Simulation summary

PBE+D3(BJ) gives a free-standing 2D crystal of Sn$_2$GeS$_2$Se$_4$ (Cm, #8) (N = 2 layers) (remark: doubtful) an electron affinity χ of 5.35 eV.